{"formula": "aluminum trichloride", "case": "germanium atom occupying an aluminum lattice site in a sheet, with 12.5% germanium", "xc": "PBEsol", "VBM depth below vacuum [eV]": 6.28}
{"formula": "(11-20) W2CSi surface", "sg": "P-6m2", "case": "t_film = 7.4 Å", "xc": "r2SCAN", "calculated electronic band gap [eV]": 0.00}